First-principles data

1. Pd on S's site in free-standing monolayer 2H-MoS2: HSE06 (remark: a hybrid suits the metal reservoir poorly; a lower bound, as the guest's own compounds aren't counted; not checked against measurements) ΔEf, neutral charge state, Mo-rich, Pd supplied by fcc Pd 0.92 eV, ΔEf, neutral charge state, S-rich, Pd supplied by fcc Pd 2.38 eV
2. low-density a-InGaZnO4 model with ρ = 4.75 g·cm⁻³, O atom (bonded to 1 In, 1 Ga and 2 Zn at 1.90 to 2.22 Å), defect-free, quenched sample 3: LAK on r2SCAN geometries (remark: such values missed their lab check; a learned potential made the glass) ¹⁷O NMR quadrupolar coupling parameter C_Q 1.85 MHz
3. BPSG (Si28B6P4O75 model, Si:B:P = 14:3:2), reaction P-O + NH3 → P-NH2 + H-O of one molecule with one P-O bond, at one 1.56 Å bond picked as typical, with the attacked P bonded to 4 O, and the leaving O to 1 P and 1 Si at an angle of 151° to the bond: r2SCAN+rVV10 (remark: the glass is a bond-switching model) zero-point vibrational energy correction for the pre-reactive complex with respect to the separated molecule and glass 0.05 eV, zero-point energy correction to the reaction energy (relative to the free gas and the empty glass) 0.10 eV
4. pseudomorphic Hf film on Ta(100): PBEsol (remark: the same calculation in r2SCAN+rVV10 missed its lab check on wetting) energy cost per film atom of growing monolayer 1 from strain-free bulk metal (negative when wetting is favoured) -0.67 eV, incremental formation energy per atom of layer 2 vs. unstrained bulk metal 0.29 eV, incremental formation energy per atom of layer 3 vs. unstrained bulk metal 0.07 eV, difference in surface energy between the 1 ML-covered and clean substrate, film atoms referenced to the bulk metal -1.00 J/m^2, Eb per atom at 1 ML vs. free atoms (positive = bound) 7.73 eV, energy per atom to bury the first monolayer beneath the top substrate layer 1.17 eV